Computed values

Task: estimate the MS-PBEl result for orthorhombic PtSnSb (Pmn2_1).
Answer: density of states within about 0.2 eV of the Fermi level 0.329 states/eV per atom

Task: estimate the rVV10 result for ZrWS2Te2 (P3m1) (at 2 GPa).
Answer: density of states within about 0.2 eV of the Fermi level 0.478 states/eV per atom

Task: estimate the PBEsol result for tetragonal HfMnRu2 (P4/mmm).
Answer: density of states within about 0.2 eV of the Fermi level 0.521 states/eV per atom, mean Fermi velocity 4.381 10⁵ m/s, spin polarisation near the Fermi level 53.38 %, shear modulus (Hill average) 108.5 GPa, Young's modulus (Hill average) 278.8 GPa and elastic constant C11 366.8 GPa

Q: What does r2SCAN give for tetragonal SnGe4C (I-4m2)?
A: The density of states within about 0.2 eV of the Fermi level is 0.170 states/eV per atom.

Task: estimate the r2SCAN+rVV10 result for Z-phase TaCrN (P4/nmm) (-0.75% biaxial strain in the (001) plane).
Answer: density of states within about 0.2 eV of the Fermi level 0.338 states/eV per atom, energy relative to the unstrained cell 3.373 meV/atom and mean in-plane stress, positive in tension -6.450 GPa

Task: estimate the AM05+SOC result for Ba2RuRhPb2 (P-4m2).
Answer: density of states within about 0.2 eV of the Fermi level 0.784 states/eV per atom

Q: What does SG4 give for cubic V2WTi (Fm-3m) (under an applied pressure of 3 GPa)?
A: The density of states within about 0.2 eV of the Fermi level is 1.693 states/eV per atom and the mean Fermi velocity is 3.804 10⁵ m/s.

Task: estimate the TPSS result for cubic W3Ru (Pm-3n).
Answer: density of states within about 0.2 eV of the Fermi level 1.063 states/eV per atom

Task: estimate the r2SCAN+SOC result for Ti2MoGeSi5 (C2).
Answer: density of states within about 0.2 eV of the Fermi level 0.278 states/eV per atom

Q: What does v2-sregTM give for orthorhombic ordered Si0.5Ge0.125Sn0.375 (Cmm2) (biaxially strained by +3% in the (001) plane)?
A: The density of states within about 0.2 eV of the Fermi level is 0.026 states/eV per atom.

Q: What does optB86b-vdW give for cubic IrRhZnGa (F-43m)?
A: The density of states within about 0.2 eV of the Fermi level is 0.256 states/eV per atom and the mean Fermi velocity is 8.811 10⁵ m/s.

Task: estimate the PBEsol result for PdNi2In (P4/mmm).
Answer: density of states within about 0.2 eV of the Fermi level 1.000 states/eV per atom, mean Fermi velocity 2.521 10⁵ m/s, spin polarisation near the Fermi level -44.67 %, shear modulus (Hill average) 65.27 GPa, Young's modulus (Hill average) 174.1 GPa and elastic constant C11 232.5 GPa

Task: estimate the optB88-vdW result for hexagonal VCrIr3Ni3 (P-6m2).
Answer: density of states within about 0.2 eV of the Fermi level 0.972 states/eV per atom, spin polarisation near the Fermi level 25.61 % and largest spin moment on one atom 1.389 μB

Task: estimate the PBEsol result for CrB-type YSi.
Answer: density of states within about 0.2 eV of the Fermi level 0.532 states/eV per atom, mean Fermi velocity 4.216 10⁵ m/s, Drude plasma energy (mean over directions) 3.719 eV and resistivity times mean free path, ρλ (mean over directions) 17.09 10⁻¹⁶ Ω m²

Q: What does HSE06 give for RuCuZn (P4/nmm)?
A: The density of states within about 0.2 eV of the Fermi level is 0.369 states/eV per atom.

Task: estimate the HSE06 result for Mg2LaAg (F-43m).
Answer: density of states within about 0.2 eV of the Fermi level 0.483 states/eV per atom, mean Fermi velocity 3.618 10⁵ m/s, shear modulus (Hill average) 19.91 GPa, Young's modulus (Hill average) 52.22 GPa, elastic constant C11 66.34 GPa and elastic constant C12 36.12 GPa